Calculated properties

Task: estimate the HSE06@PBE result for a sheet of WSeTe (two layers, parallel, Te over a hollow).
Answer: calculated smallest direct gap 1.613 eV